Computed values

formula & space group & functional & bulk modulus B0 [GPa] \\
\hline
CdZn₅STe₄Se & Cm & Stillinger-Weber (force field) & 68 \\
Cs₂Li₂PtO₄ & C2/m & SevenNet-0 (machine-learned potential) & 57 \\